Task: estimate the optB88-vdW on rev-vdW-DF2 geometries result for an ordered monolayer of the carboxylic acid C19H38O2 (R-COOH → RCOO* + ½ H2, R = octadecyl) on unfunctionalized NiAl(110) (packing density 4.33 molecules/nm², 1 per supercell) (remark: this kind of calculation missed its lab check; such changes were mostly too negative; noisy by about 0.05 eV).
Answer: Φ_coated − Φ_uncoated -1.74 eV

Task: estimate the r²SCAN+rVV10 result for the etch step (*Ge)2SiCl2 + H(g) → (*Ge)SiHCl2 + *Ge• (H• breaking the Si-Ge back bond, from the Si side; once the site has reacted with 1 Cl2) on Si0.5Ge0.5(100)-(2×1), with one Cl on each dimer atom (at a site with one Si that starts bonded to Cl at 2.03, Cl at 2.09, Ge at 2.37 and Ge at 2.43 Å, whose 2.43 Å bond breaks, 1.22 nm² cell) (remark: includes the strain of a crowded layer; one random arrangement of the alloy).
Answer: shift in the cell's outward dipole moment in the adsorbed-product state, referenced to the surface before the step 0.00 e Å

Task: estimate the B3LYP-D4/C-PCM result for the first transition state in the aqueous cleavage of the Si-H bond of SiH3-H by F⁻ with NH4⁺ (3 further explicit waters, etchant at 1 mol/L, its parts already together, associative path; at this point: Si-F forms).
Answer: interatomic distance r(Si-H) for the bond to the departing group 1.484 Å, magnitude of the imaginary vibrational frequency 94 cm⁻¹, forming Si–F bond distance 2.167 Å and angle between the incoming and leaving groups at the reaction center 81 °

Q: What does r²SCAN+rVV10 on r²SCAN geometries give for (111) cleavage with H occupying interstitial sites on the fracture plane in cubic C (space group Fd3̄m) (H coverage 9.12 atoms nm⁻² or 1 per 2 primitive 1×1 cells, no net cell charge, cleavage through a 1.54 Å interlayer gap) (remark: not checked against measurements; the guests' form in the crystal is probably only metastable)?
A: The W_sep(with H) − W_sep(pure) per H atom for rigid cleavage is -5.03 eV, the critical stress σc for rigid cleavage, estimated at the r²SCAN peak-stress opening is 43.0 GPa and the relative change in cohesive strength vs. the pure crystal (estimated at the r2SCAN peak-stress separation) is -60.3 %.

Q: What does HSE06 give for the Si_Y-Ca_Y complex in cubic Y₂O₃ (space group Ia3̄) (charge -1, spin 1/2, on the Y site with 6 O at a mean 2.28 Å and the Y site with 6 O at a mean 2.28 Å, about C1 symmetry, nucleus: O with 4 Y at 2.22 to 2.37 Å, 2.37 Å from the atom with the most spin) (remark: this charge is never the stable one)?
A: The smallest-magnitude principal value of the ¹⁷O hyperfine tensor is -13.8 MHz, the intermediate-magnitude principal value of the ¹⁷O hyperfine tensor is -14.2 MHz, the largest-magnitude principal value of the ¹⁷O hyperfine tensor is -23.2 MHz and the core spin-polarisation contribution to A_iso(¹⁷O) is 1.93 MHz.

Task: estimate the r²SCAN result for Ca migration by the vacancy mechanism in NbSi2 (space group P6222) (on Si's site, paired with a vacancy of Si) (remark: not checked against measurements).
Answer: Eb(solute–vacancy), with Eb > 0 for attraction 1.48 eV

Task: estimate the r²SCAN+rVV10//rev-vdW-DF2 result for RhO(CH₂CHCH₂)* dissociation to Rh(CH₂CHCH₂)* + O* at the (100) surface of rhodium (remark: the same calculation in rev-vdW-DF2 missed its lab check).
Answer: activation barrier relative to the adsorbed reactant 0.23 eV

Task: estimate the r²SCAN+rVV10 result for the reaction Zr(CH3)4* → Zr vacancy + Zr(CH3)4(g) at a top Zr atom (originally bonded to 6 F) on amorphous ZrF4 (1.39 nm² cell) (remark: not checked against measurements; one site of one small amorphous model).
Answer: energy cost of releasing the etch product from the surface into the gas phase 1.19 eV

Task: estimate the optB86b-vdW result for an anti-aligned CdCl₂ bilayer in the AbC AcB registry (sites labeled bottom to top, uppercase for anions and lowercase for cations) (remark: not checked against measurements).
Answer: valence band maximum with respect to the top-surface vacuum level -8.061 eV and conduction band edge with respect to the vacuum level above the slab -4.366 eV

Task: estimate the LAK ΔSCF on r²SCAN geometries result for a Zn atom (neighbours O at 1.92, 1.93 and 1.94 Å; H at 1.76 Å; nearest metal Zn at 3.12 Å; 1.76 Å from the defect) at an O vacancy holding two H (charge +2; as one H on metal and a hydroxyl; the missing O was bonded to 2 In, 1 Ga and 1 Zn; nearest metals Zn at 2.0 Å, In at 2.2 Å, In at 2.3 Å, Ga at 2.5 Å and In at 3.4 Å) in a-InGaZnO (In:Ga:Zn = 1:2:1) (remark: not checked against measurements; a learned potential made the glass; without the cell's charged background, about 0.2 eV higher per unit of positive charge).
Answer: XPS chemical shift ΔEb of the Zn 2p level relative to its mean in the defect-free film 0.13 eV

Task: estimate the r²SCAN result for Ta substituting for Al at the coincidence interface of RuAl(110) with O-terminated α-quartz SiO2(0001) (one solute atom per 1.26 nm², matched at 10:6 surface cells, rotated by 0°, SiO2 strained by 1.1% and -1%) (remark: not checked against measurements; an idealized interface, with no sites tried inside the SiO2; the partner has distorted; may not be fully relaxed; the host has moments that may be an artifact; the interface was relaxed in a higher electronic state; the conductor would break within itself first; the fracture surfaces are metastable; the bare oxygen-rich face may have a lower form).
Answer: E_seg^FS, substitutional solute from bulk RuAl to the RuAl fracture surface (negative = bound) 0.56 eV

Task: estimate the r²SCAN result for interstitial O near the SiO₂/Si(111) interface (on the a-SiO₂ side, 5.6 Å from interface 2, bonds to Si: 2 at charge 0, 2 at charge -2) (remark: one site in one model; one charge is only metastable; the defect moves or rebonds away from this site; the same calculation in HSE06 missed its lab check).
Answer: thermodynamic charge-state transition energy (0/-1) from the top of the silicon valence band -0.21 eV

Q: What does PBEsol ΔSCF on HSE06 geometries give for an O atom (bonded to 1 H at 0.96 Å, 1 Zn at 2.11 Å and 2 In at 2.16 to 2.25 Å; bonded to the added H; 2.1 Å into the amorphous InGaZnO4 from the interface) at a Ga vacancy with added 3 H (charge 0; 3.0 Å into the amorphous InGaZnO4 from the interface) in a stack of amorphous SiO₂ on an amorphous InGaZnO₄ substrate (remark: atoms' shifts narrowly missed their lab check; one small model of the interface; includes a wider rearrangement of the stack; an unsure alignment; atoms move off their sites)?
A: The O 1s binding energy shift relative to the average inside the defect-free amorphous InGaZnO₄ is 1.58 eV, the initial-state (IS) core-level shift ΔEIS of O 1s, with the mean binding energy inside the defect-free amorphous InGaZnO₄ taken as zero is 0.77 eV and the final-state contribution to the O 1s core-level shift relative to the mean line inside defect-free amorphous InGaZnO₄ is 0.81 eV.

Q: What does LAK on r²SCAN geometries give for a Zn atom (bonded to 4 O; 2.57 Å from the defect) at interstitial H (charge +1; as a hydroxyl; nearest metals Zn at 2.5 Å, Zn at 2.5 Å, Zn at 2.6 Å, In at 2.7 Å and In at 3.2 Å) in a-InGaZnO (In:Ga:Zn = 2:1:3) (remark: such values missed their lab check; a learned potential made the glass; includes a lasting rearrangement of the glass; the sign means little, as η is near 1)?
A: The QCC C_Q for Zn-67 is -23.3 MHz.

Task: estimate the r²SCAN result for the Ti_Si-C_Si complex in β-Si₃N₄ (space group P6₃/m) (q = 0).
Answer: Bader effective charge of an individual N atom at a distance of 0.8 Å from the defect center -1.60 e, net Bader charge of one nitrogen atom located 2.2 Å from the center of the defect, for the lower-valued of 2 kinds of site there -2.04 e, mean Bader charge on the 2 N atoms in the higher-valued of 2 groups at 2.2 Å from the defect centre -1.83 e, Bader effective charge of an individual Si atom at a distance of 2.5 Å from the defect center 3.07 e, Bader effective charge of an individual N atom at a distance of 2.8 Å from the defect center -1.86 e and mean Bader charge on 2 N atoms at 3.0 Å from the defect centre -2.07 e

Q: What does ωB97M-V//ωB97X-D3(BJ) give for the gas-phase dissociation La(NH2)(NEtMe)2 → La(NH2)(NEtMe) + NEtMe (remark: not checked against measurements)?
A: The ΔE_diss(0 K) is 3.50 eV.